1. Fe4Co3PtNi2 (Amm2), (010) surface, 5.4 Å film: HISS electron work function 4.29 eV
2. tetragonal MoCuAl4(101) (P4/mmm, tetragonal), 13.5 Å film: r2SCAN (remark: doubtful: the cells may differ in a second way, such as a distortion that only some of them made, so their differences needn't come from the stated change) electron work function 4.18 eV
3. hexagonal Sc3Ru2NiSn3(10-10) (P-62m, hexagonal), 19.2 Å film: r2SCAN electron work function 3.94 eV
4. Ni8Sb (I4/mmm), (001) surface, 3.6 Å film: PBEsol electron work function 4.88 eV
5. ZrIr4Sn6 (I-42m), (001) surface, 4.8 Å film: LDA electron work function 4.65 eV
6. tetragonal BaLa2Zn3(110) (P4/mmm, tetragonal), 5.3 Å film: r2SCAN electron work function 2.76 eV
7. Ca3Mg4Y2, slab cut parallel to the (0001) plane, about 10 Å thick (on the ordered crystal's own axes): HSE06 (remark: doubtful: this k-mesh is coarse for a metal) electron work function 2.65 eV
8. monoclinic CaAuGa(110) (C2/m, monoclinic), 7.8 Å film: PBEsol electron work function 4.37 eV
9. orthorhombic URuB4(010) (Cmmm, orthorhombic), 14.0 Å film: PBEsol electron work function 3.20 eV
10. tetragonal Au3Ag(100) (I4/mmm, tetragonal), 4.1 Å film: r2SCAN (remark: doubtful) electron work function 4.97 eV
11. Co, (0001) film, about 10 Å thick, with Rh for the outermost Co: r2SCAN electron work function 5.05 eV
12. cubic VMn2As(110) (Fm-3m, cubic), 4.0 Å film: PBEsol (remark: doubtful) electron work function 4.42 eV
13. In2Ga4Te3S3, Bi(Te) (next to 3 Ga) in a sheet, 1 in 9: LDA (remark: doubtful) electron work function 5.53 eV
14. trigonal Pt2Au(0001) (P-3m1, trigonal), 7.0 Å film: HSE06 (remark: doubtful: the k-mesh, or the interpolation on it, may be too coarse) electron work function 6.11 eV
15. Li3UO4 (I4/mmm), (100) surface, 8.9 Å film: r2SCAN (remark: doubtful) electron work function 2.12 eV
16. monoclinic SrLaGa2(010) (P2_1/m, monoclinic), 10.8 Å film: r2SCAN electron work function 2.95 eV
17. Y6MnSn2, slab cut parallel to the (10-10) plane, about 14 Å thick (on the ordered crystal's own axes): PBEsol electron work function 3.19 eV
18. Nb2VW (Fm-3m), (110) surface, 9.0 Å film: PBEsol electron work function 4.67 eV
19. monoclinic Fe3Si4(010) (C2/m, monoclinic), 7.2 Å film: PBEsol electron work function 4.78 eV
20. monoclinic Ti3Sn2N5(100) (C2/m, monoclinic), 15.0 Å film: LDA electron work function 4.20 eV
21. cubic PtGeTe(001) (P2_13, cubic), 15.6 Å film: PBEsol electron work function 4.78 eV
22. RhAs, (100) film, about 11 Å thick, with Zr for the outermost As: SOGGA electron work function 2.92 eV
23. trigonal SrLaIr2Ga2(11-20) (P-3m1, trigonal), 6.4 Å film: HSE06 electron work function 3.30 eV
24. tetragonal VRuGa(100) (I4mm, tetragonal), 10.5 Å film: PBEsol electron work function 4.28 eV